Relaxed structures from a DFT study of the P vacancy at the perfect screw dislocation in InP (F-43m)

They can include metastable forms and reference structures, such as a clean host or a free molecule. Learned potentials proposed many of the starting structures, and made any amorphous part.

The defect in the dipole's cell (In288P287, charge +1), relaxed in r2SCAN:
575
Lattice="22.1075 -20.4519 2.0873 21.4886 20.4519 -2.0897 0 0 16.707" pbc="T T T"
In 31.322 10.641 -1.021
P 14.401 9.724 -0.81
P 28.902 9.832 -0.8
In 14.392 7.164 -0.715
P 19.252 6.375 -0.553
P 26.497 6.427 -0.614
P 21.651 9.804 -0.573
In 16.81 10.585 -0.642
In 24.06 10.675 -0.616
P 16.81 13.144 -0.601
In 26.463 14.106 -0.635
In 21.659 7.247 -0.532
P 24.052 13.233 -0.535
In 19.215 14.017 -0.505
P 19.195 16.573 -0.329
In 21.594 17.463 -0.311
In 42.369 0.421 0.037
P 21.489 20.009 -0.01
In 6.02 0.497 0.112
In 35.543 0.556 0.09
P 26.763 -3.788 0.392
In 14.697 -3.075 0.409
P 5.917 3.037 0.418
In 29.165 -2.895 0.523
In 31.333 0.622 0.482
In 37.481 3.815 0.473
P 12.346 -4.047 0.739
P 35.033 2.957 0.666
In 8.327 3.848 0.677
P 31.636 -7.2 0.841
In 12.284 -6.564 0.821
P 8.331 6.417 0.778
In 32.561 7.224 0.915
P 10.75 9.781 1.005
P 32.553 9.784 1.031
In 10.748 7.212 1.122
P 9.838 -7.253 1.188
In 34.033 -6.349 1.204
In 30.13 3.926 1.246
P 30.13 6.459 1.225
In 13.171 10.595 1.229
P 33.985 -3.699 1.261
In 27.695 10.696 1.318
P 13.229 2.89 1.372
P 15.617 6.337 1.408
P 27.697 13.259 1.416
P 11.146 -0.614 1.52
In 18.027 7.2 1.52
In 25.281 7.281 1.477
P 18.022 9.758 1.462
P 25.281 9.838 1.46
In 20.43 10.629 1.518
In 15.589 13.994 1.472
In 36.457 -3.049 1.638
In 7.34 -2.878 1.569
P 27.747 3.017 1.605
In 15.627 3.778 1.572
P 22.875 6.406 1.562
P 20.42 13.186 1.583
In 22.827 14.061 1.573
P 4.943 -3.787 1.652
P 20.494 2.967 1.723
In 22.891 3.851 1.71
P 22.792 16.615 1.76
In 27.729 0.461 1.924
P 25.361 -0.417 2.036
In 13.456 0.381 1.998
In 20.59 0.423 2.042
P 18.199 -0.466 2.1
In 2.382 0.455 2.092
P 36.38 -0.515 2.177
P 7.232 -0.357 2.178
In 38.807 0.4 2.177
P 20.807 -17.484 2.415
In 23.211 -16.598 2.418
P 23.104 -3.833 2.378
In 18.28 -3.015 2.376
In 25.504 -2.953 2.429
P 15.882 -3.893 2.522
P 38.673 2.939 2.53
In 4.72 3.876 2.524
P 23.184 -14.043 2.566
In 18.352 -13.239 2.612
In 25.593 -13.175 2.643
In 20.744 -9.816 2.613
P 20.731 -7.26 2.554
In 23.137 -6.387 2.559
P 15.932 -14.093 2.723
P 18.334 -10.685 2.67
P 25.592 -10.613 2.667
P 28.006 -7.177 2.712
In 15.893 -6.447 2.664
P 30.461 -3.756 2.698
In 11.035 -3.019 2.698
In 27.999 -9.74 2.807
P 9.552 3.123 2.837
In 13.487 -9.856 2.888
P 13.489 -7.303 2.923
In 30.426 -6.338 2.897
In 33.798 3.805 2.894
P 33.785 6.361 2.966
In 9.481 0.587 3.091
In 31.331 10.667 3.156
P 35.283 -7.289 3.274
In 8.627 -6.332 3.321
P 11.984 6.346 3.261
P 31.344 3.15 3.366
In 11.988 3.773 3.386
In 28.906 7.279 3.358
P 14.381 9.765 3.364
P 28.912 9.838 3.379
P 8.662 -3.758 3.521
In 32.828 -3.02 3.492
In 31.24 0.636 3.486
In 14.393 7.198 3.461
In 16.799 10.6 3.535
In 26.46 14.094 3.536
P 19.243 6.357 3.626
P 26.498 6.434 3.558
In 21.65 7.236 3.644
P 21.647 9.793 3.605
In 24.056 10.666 3.562
P 16.792 13.161 3.574
P 24.05 13.223 3.64
P 37.683 -3.901 3.713
P 16.851 2.919 3.708
In 26.513 3.881 3.682
In 19.202 14.027 3.677
In 3.705 -2.951 3.788
P 24.116 3.004 3.808
In 19.259 3.8 3.785
In 40.089 -3.028 3.856
P 19.169 16.582 3.856
In 21.572 17.468 3.875
P 21.809 -0.442 4.138
P 28.981 -0.388 4.052
In 16.892 0.382 4.125
In 24.184 0.46 4.108
P 14.454 -0.487 4.243
P 40.043 -0.482 4.197
P 3.529 -0.417 4.174
In 42.426 0.422 4.202
P 21.473 20.013 4.205
In 35.299 0.43 4.343
In 5.903 0.454 4.254
In 21.891 -2.987 4.445
P 24.426 -17.451 4.488
In 19.598 -16.635 4.533
P 19.496 -3.872 4.473
In 19.521 -6.424 4.64
P 26.736 -3.788 4.568
In 14.632 -3.033 4.584
P 5.942 3.016 4.597
P 19.562 -14.081 4.686
P 26.803 -14.021 4.737
In 21.972 -13.206 4.663
P 21.959 -10.649 4.704
In 24.369 -9.779 4.742
P 17.117 -7.297 4.737
P 24.359 -7.219 4.667
In 29.14 -2.916 4.671
In 37.456 3.8 4.673
In 17.124 -9.851 4.774
In 26.767 -6.348 4.768
P 33.009 -0.64 4.753
In 14.718 -13.266 4.855
In 29.211 -13.173 4.921
P 14.716 -10.717 4.935
P 29.209 -10.616 4.911
P 12.192 -3.778 4.888
P 35.048 2.925 4.891
In 8.325 3.961 4.899
P 31.636 -7.254 5.025
In 12.23 -6.37 4.99
P 8.315 6.494 4.969
In 31.629 -9.816 5.143
In 32.547 7.228 5.105
P 10.752 9.784 5.187
P 32.548 9.788 5.205
In 10.754 7.221 5.298
P 9.833 -7.218 5.368
In 34.082 -6.568 5.385
P 34.149 -4.045 5.44
P 30.126 6.434 5.426
In 13.173 10.585 5.45
In 30.094 3.883 5.546
In 27.685 10.693 5.491
P 13.212 2.828 5.584
P 15.608 6.317 5.578
P 18.017 9.756 5.633
P 25.277 9.828 5.637
P 27.68 13.248 5.595
In 7.363 -2.924 5.722
P 22.873 6.403 5.737
In 18.018 7.193 5.696
In 25.278 7.271 5.657
In 20.428 10.627 5.693
In 15.582 13.985 5.668
In 22.831 14.065 5.748
P 4.95 -3.804 5.824
In 36.498 -3.077 5.829
P 27.702 3.033 5.789
In 15.612 3.749 5.759
P 20.422 13.187 5.755
P 20.496 2.965 5.895
In 22.896 3.85 5.883
P 22.801 16.621 5.93
In 9.454 0.549 6.044
In 27.773 0.496 6.121
P 18.192 -0.479 6.195
P 25.387 -0.404 6.218
In 20.574 0.418 6.178
P 36.573 -0.546 6.275
P 7.113 -0.417 6.308
In 38.904 0.402 6.33
In 2.377 0.452 6.317
In 13.353 0.344 6.431
In 18.265 -3.023 6.535
P 20.815 -17.486 6.593
In 23.215 -16.603 6.593
P 23.104 -3.83 6.563
In 25.501 -2.941 6.615
P 23.187 -14.049 6.743
P 20.731 -7.258 6.738
In 23.138 -6.385 6.741
P 15.87 -3.907 6.654
P 38.693 2.93 6.702
In 4.716 3.873 6.677
In 18.348 -13.237 6.794
In 25.594 -13.178 6.822
P 25.583 -10.622 6.843
In 20.744 -9.814 6.794
In 15.89 -6.46 6.824
P 30.407 -3.815 6.834
P 15.937 -14.101 6.917
P 18.335 -10.682 6.856
P 27.984 -7.213 6.882
In 13.481 -9.857 7.028
In 27.995 -9.771 6.979
P 13.477 -7.302 7.021
P 32.946 -0.631 7
P 9.54 2.986 6.968
In 30.398 -6.375 7.057
In 11.041 -3.129 7.131
In 33.727 3.791 7.071
P 33.769 6.354 7.146
In 31.322 10.648 7.339
In 32.838 -3.155 7.414
P 11.969 6.339 7.436
P 35.28 -7.311 7.534
In 8.607 -6.354 7.512
In 11.939 3.772 7.539
In 28.892 7.299 7.53
P 14.399 9.719 7.545
P 11.148 -0.613 7.611
P 31.329 2.981 7.568
In 14.392 7.161 7.64
P 28.898 9.847 7.555
P 8.613 -3.796 7.734
P 26.492 6.429 7.739
In 16.805 10.59 7.715
In 24.063 10.672 7.739
In 26.466 14.101 7.718
P 19.254 6.373 7.801
In 21.662 7.243 7.824
P 21.653 9.801 7.781
P 16.801 13.15 7.757
P 24.054 13.23 7.818
P 37.671 -3.913 7.934
P 16.886 2.934 7.89
In 26.5 3.876 7.893
In 19.207 14.021 7.852
In 3.716 -2.941 7.958
P 24.101 3 7.991
In 19.283 3.82 7.96
P 19.177 16.576 8.031
In 21.577 17.461 8.048
In 40.065 -3.024 8.053
P 28.894 -0.427 8.241
In 35.134 0.328 8.229
P 21.756 -0.438 8.311
In 17.102 0.406 8.3
In 24.143 0.453 8.267
P 14.77 -0.532 8.396
P 39.986 -0.485 8.43
P 3.614 -0.404 8.365
In 42.369 0.416 8.413
P 21.469 20.004 8.374
In 6.016 0.494 8.473
In 31.228 0.552 8.52
P 19.47 -3.866 8.647
In 21.869 -2.984 8.618
P 24.42 -17.45 8.67
In 19.603 -16.63 8.711
P 26.728 -3.81 8.74
In 21.973 -13.209 8.838
P 24.354 -7.23 8.846
In 19.505 -6.421 8.817
In 14.699 -3.073 8.764
In 29.133 -2.934 8.829
P 5.916 3.034 8.775
In 37.406 3.752 8.821
P 19.567 -14.08 8.862
P 26.805 -14.022 8.917
P 21.959 -10.654 8.881
In 24.367 -9.786 8.921
P 17.097 -7.289 8.917
In 26.761 -6.363 8.94
In 14.698 -13.253 9.031
In 17.107 -9.847 8.954
P 35.006 2.827 9.009
In 8.326 3.846 9.033
In 29.207 -13.153 9.132
P 14.689 -10.691 9.111
P 29.211 -10.599 9.101
P 12.348 -4.045 9.093
P 8.329 6.414 9.134
P 31.626 -7.236 9.197
In 12.286 -6.562 9.177
In 31.638 -9.802 9.323
In 32.552 7.234 9.284
P 10.749 9.776 9.364
P 32.553 9.793 9.389
P 9.839 -7.247 9.542
In 10.746 7.209 9.479
In 34.024 -6.401 9.563
P 34.007 -3.82 9.622
P 30.118 6.485 9.595
In 13.174 10.58 9.593
P 13.23 2.89 9.727
In 30.125 3.951 9.654
In 27.696 10.695 9.681
P 15.617 6.338 9.764
In 25.285 7.279 9.838
P 18.022 9.758 9.814
P 25.283 9.836 9.816
P 27.699 13.258 9.772
In 15.577 14.01 9.829
In 7.341 -2.88 9.923
P 11.149 -0.613 9.873
In 15.628 3.778 9.927
P 22.879 6.403 9.919
In 18.028 7.199 9.874
In 20.431 10.628 9.871
P 20.42 13.186 9.934
In 22.828 14.059 9.926
P 4.944 -3.792 10.005
In 36.424 -3.028 9.997
P 27.738 3.016 9.959
P 20.497 2.964 10.081
In 22.897 3.847 10.073
P 22.792 16.612 10.11
In 27.682 0.455 10.292
P 36.22 -0.499 10.416
P 25.315 -0.421 10.391
In 13.459 0.382 10.352
In 20.594 0.421 10.408
P 18.202 -0.466 10.459
P 7.235 -0.359 10.534
In 38.651 0.379 10.487
In 2.365 0.451 10.461
P 23.089 -3.841 10.731
In 18.282 -3.015 10.734
P 20.808 -17.488 10.775
In 23.21 -16.601 10.776
In 25.486 -2.954 10.777
P 23.181 -14.047 10.923
P 20.723 -7.269 10.908
In 23.128 -6.394 10.913
P 15.883 -3.893 10.878
P 38.642 2.919 10.873
In 4.717 3.874 10.88
In 18.331 -13.26 10.966
In 25.589 -13.18 10.998
P 18.326 -10.701 11.024
P 25.585 -10.62 11.021
In 20.735 -9.826 10.967
In 15.894 -6.447 11.02
P 30.439 -3.78 10.992
P 15.919 -14.137 11.075
P 27.994 -7.191 11.06
In 11.037 -3.018 11.052
In 13.487 -9.855 11.246
In 27.992 -9.749 11.159
In 30.41 -6.34 11.232
P 9.553 3.124 11.192
In 33.775 3.772 11.194
P 13.49 -7.302 11.279
P 33.786 6.339 11.312
In 31.339 0.518 11.414
In 9.484 0.588 11.444
In 31.331 10.669 11.515
P 35.287 -7.313 11.635
P 11.985 6.347 11.617
In 8.628 -6.332 11.676
In 32.808 -2.927 11.704
P 31.355 3.069 11.692
In 11.988 3.774 11.741
In 28.914 7.28 11.734
P 14.384 9.763 11.729
P 28.913 9.84 11.746
In 14.395 7.196 11.82
P 8.664 -3.758 11.875
P 26.503 6.433 11.919
In 16.801 10.601 11.886
In 24.058 10.665 11.917
P 16.794 13.163 11.922
In 26.462 14.094 11.89
In 26.525 3.878 12.038
P 19.245 6.356 11.979
In 21.652 7.234 11.998
P 21.649 9.792 11.957
P 24.053 13.222 11.993
In 19.204 14.03 12.027
P 37.656 -3.88 12.08
In 3.705 -2.955 12.14
P 16.853 2.919 12.064
In 19.261 3.799 12.14
In 40.061 -3.021 12.213
P 24.125 3.002 12.172
P 19.169 16.588 12.2
In 21.573 17.469 12.222
P 29.029 -0.334 12.345
P 39.927 -0.473 12.533
P 3.531 -0.421 12.53
P 21.819 -0.441 12.507
In 16.894 0.382 12.482
In 24.2 0.456 12.487
P 21.454 20.015 12.536
P 14.456 -0.487 12.599
In 35.007 0.296 12.624
In 42.34 0.415 12.56
In 5.904 0.454 12.608
P 24.422 -17.454 12.846
P 19.499 -3.873 12.83
In 21.895 -2.987 12.805
In 19.565 -16.651 12.88
P 26.734 -3.785 12.91
In 14.633 -3.032 12.939
In 29.118 -2.844 12.91
P 19.55 -14.094 13.038
In 21.96 -13.214 13.016
P 24.356 -7.221 13.02
In 19.52 -6.426 12.995
P 32.766 -0.768 13.035
P 5.943 3.017 12.952
In 37.404 3.758 13.004
P 26.802 -14.022 13.092
P 21.954 -10.655 13.058
In 17.121 -9.857 13.127
In 24.364 -9.781 13.095
P 17.117 -7.303 13.092
In 26.763 -6.343 13.109
In 14.712 -13.282 13.198
P 12.193 -3.777 13.243
P 35.011 2.846 13.196
In 29.21 -13.17 13.275
P 14.716 -10.729 13.287
P 29.209 -10.612 13.264
In 12.231 -6.369 13.345
In 8.326 3.964 13.253
P 8.317 6.499 13.323
P 31.635 -7.237 13.373
In 32.55 7.212 13.444
In 31.628 -9.802 13.495
P 10.752 9.797 13.539
P 32.55 9.775 13.557
P 9.834 -7.217 13.725
In 34.087 -6.561 13.731
P 34.146 -4.024 13.707
In 10.755 7.23 13.652
In 30.143 3.807 13.843
P 30.143 6.383 13.783
In 13.172 10.596 13.808
P 13.212 2.827 13.938
P 15.609 6.315 13.934
In 27.685 10.695 13.85
In 18.019 7.192 14.047
In 25.279 7.271 14.011
P 18.02 9.755 13.983
P 25.276 9.828 13.993
In 20.43 10.628 14.044
P 27.68 13.25 13.953
In 15.591 13.976 14.018
In 7.365 -2.924 14.074
P 27.73 3.035 14.146
In 15.612 3.749 14.113
P 22.873 6.404 14.093
P 20.426 13.188 14.103
In 22.835 14.066 14.098
P 4.953 -3.805 14.175
In 36.473 -3.085 14.217
In 22.898 3.851 14.237
P 20.499 2.965 14.251
P 22.806 16.623 14.276
In 27.866 0.499 14.443
In 9.457 0.551 14.396
In 20.579 0.418 14.54
P 18.197 -0.479 14.552
P 36.37 -0.519 14.644
P 25.457 -0.39 14.586
P 7.119 -0.418 14.659
In 38.786 0.382 14.684
In 2.364 0.454 14.659
In 13.351 0.344 14.785
P 20.794 -17.49 14.941
In 23.2 -16.609 14.944
P 23.123 -3.824 14.92
In 18.267 -3.023 14.89
P 15.871 -3.909 15.008
In 25.523 -2.928 14.965
P 38.668 2.924 15.046
In 4.715 3.877 15.028
P 23.182 -14.052 15.095
In 18.332 -13.254 15.144
In 20.74 -9.818 15.148
P 20.736 -7.259 15.093
In 23.143 -6.381 15.095
In 25.591 -13.176 15.175
P 18.331 -10.695 15.209
P 25.585 -10.617 15.195
P 27.985 -7.196 15.231
In 15.89 -6.462 15.177
P 30.351 -3.766 15.166
P 15.923 -14.133 15.263
In 27.998 -9.762 15.33
P 9.541 2.987 15.32
In 33.762 3.774 15.336
In 13.481 -9.863 15.377
P 13.477 -7.307 15.373
In 30.397 -6.358 15.403
In 11.04 -3.129 15.484
P 33.776 6.338 15.489
In 32.79 -3.342 15.672
P 11.97 6.342 15.787
P 35.278 -7.291 15.891
In 8.606 -6.354 15.867
P 31.398 2.893 15.896
In 11.94 3.774 15.891
In 28.902 7.281 15.862
P 11.147 -0.613 15.965
P 8.612 -3.796 16.089
P 16.884 2.933 16.243
In 26.508 3.874 16.233
P 37.69 -3.915 16.286
In 3.722 -2.939 16.307
P 24.109 3.002 16.344
In 19.28 3.823 16.311
In 40.088 -3.023 16.406
P 29.044 -0.384 16.608
In 24.175 0.454 16.616
P 14.767 -0.534 16.748
P 3.617 -0.4 16.701
P 21.78 -0.433 16.666
In 17.098 0.405 16.651
P 39.975 -0.478 16.751
P 24.417 -17.448 17.019
P 19.479 -3.863 17
In 21.88 -2.98 16.971
In 19.588 -16.639 17.058
P 19.561 -14.086 17.213
In 21.97 -13.21 17.189
P 21.963 -10.652 17.233
P 24.368 -7.219 17.2
In 19.509 -6.418 17.169
P 26.808 -14.016 17.268
In 17.108 -9.847 17.303
In 24.372 -9.779 17.274
P 17.1 -7.289 17.27
In 26.776 -6.346 17.297
In 14.699 -13.255 17.367
In 29.211 -13.143 17.484
P 14.691 -10.694 17.462
P 29.218 -10.584 17.453
In 31.645 -9.78 17.675
